Simulation summary

h-BN (P63/mmc), Al on B's site next to Al on B's site, at the measured lattice, charge +1, spin 1/2, about C2 symmetry, nucleus: B with 3 N at 1.42 to 1.47 Å, 2.88 Å from the atom with the most spin, mean of 2 alike / r2SCAN on HSE06 geometries / quadrupole coupling eQVzz/h of ¹¹B: 3.80 MHz / net spin on the atom (in its Voronoi cell): 0.001 electrons